DFT results

H6NC2OCl (space group P21/m), As substituting for C (next to 3 H), 1 in 8 | TASK | net magnetic moment of the simulation cell (spin only): 0.995 μ_B | max. atomic spin moment m_s: 0.304 μ_B
LaBiAl2O6 (space group Imm2), P(O) (site 2 of 3), 16.7% P | WC (remark: doubtful) | net magnetic moment of the simulation cell (spin only): 0.157 μ_B | max. atomic spin moment m_s: 0.044 μ_B
BaOsF6 (space group R-3m), Pb substituting for Ba, 1 in 4 | r²SCAN+rVV10 | net magnetic moment of the simulation cell (spin only): 8 μ_B | max. atomic spin moment m_s: 1.208 μ_B
Al6P2As3Sb (space group Pmm2), neutral v(Al) (site 6 of 6), 24-atom cell | PBEsol+D3(BJ) (remark: doubtful) | net magnetic moment of the simulation cell (spin only): 0.006 μ_B | max. atomic spin moment m_s: 0.001 μ_B
MgY2O4 (space group Imma), neutral v(Mg), 28-atom cell | HSE06 | net magnetic moment of the simulation cell (spin only): 2 μ_B | max. atomic spin moment m_s: 0.429 μ_B
layered perovskite Li2SrTa2O7 (space group I4/mmm), F(O) (5-fold site), 1 in 14 | r2SCAN (remark: doubtful) | net magnetic moment of the simulation cell (spin only): 0.250 μ_B | max. atomic spin moment m_s: 0.037 μ_B
CsB2TaO6 (space group Pmn21), Hf(Ta), 1 in 4 | BEEF-vdW | net magnetic moment of the simulation cell (spin only): 1 μ_B | max. atomic spin moment m_s: 0.583 μ_B
M-type GdTaO4, Ti(Ta), 1 in 4 | r²SCAN+SOC | net magnetic moment of the simulation cell (spin only): 26.9 μ_B | max. atomic spin moment m_s: 6.724 μ_B | magnitude of the largest atomic orbital magnetic moment: 0.019 μ_B
Ni2PbPtO6 (space group R3), neutral Ni vacancy (site 2 of 2), 40-atom cell | HISS | net magnetic moment of the simulation cell (spin only): 0.250 μ_B | max. atomic spin moment m_s: 1.729 μ_B
Sr2CuO2Cl (space group R-3m), F(O), 1 in 8 | PBEsol | net magnetic moment of the simulation cell (spin only): 1 μ_B | max. atomic spin moment m_s: 0.199 μ_B
LiSc2RuO6 (space group P21/c), Ti(Sc), 1 in 8 | r²SCAN+D3(BJ) (remark: not the ground state) | net magnetic moment of the simulation cell (spin only): 11 μ_B | max. atomic spin moment m_s: 1.690 μ_B
GaAl6N3P4 (space group R3m), neutral v(Al) (site 1 of 6), 42-atom cell | mBEEF (remark: doubtful) | net magnetic moment of the simulation cell (spin only): 0.375 μ_B | max. atomic spin moment m_s: 0.058 μ_B